crystal, system, theory, remark, "solute binding energy relative to a substitutional site in bulk Mo, negative if bound [eV]"
Nb at the Σ13 symmetric tilt grain boundary of bcc Mo with boundary plane (431) and tilt axis [-111], "substituting on the most compressed Mo site, one solute atom per 1.01 nm²", DFT (r2SCAN), this method missed its lab check, 0.40